K2NiO2 (space group I4/mmm), (110) surface plane, 8.3 Å thick film by HISS → EA 0.95 eV
MnTeMoO6, O-site N (3-fold site) in a sheet, 1 out of 24 by r2SCAN meta-GGA (remark: not the ground state; doubtful) → EA 5.87 eV
InSb3Se6 (space group P21/m), (010) surface plane, 6.1 Å thick film by N12 → EA 4.11 eV
SrAg2S2 (space group P-3m1), (0001) surface, 6.9 Å film by HSE06 hybrid DFT → EA 2.98 eV
CdHgZn3Te5 (space group Cm), (010) surface, 8.8 Å film by r2SCAN meta-GGA → EA 3.61 eV
Rb2Cu2ZrS4 (space group C2/m), (010) surface plane, 5.7 Å thick film by r²SCAN+rVV10 → EA 2.37 eV
CoAsO4 (space group Imma), (110) surface plane, 8.0 Å thick film by HSE12 → EA 4.09 eV
FeP4, (110)-oriented film, thickness ≈ 9 Å, As substituted for the outermost P by DFT-LDA → EA 4.50 eV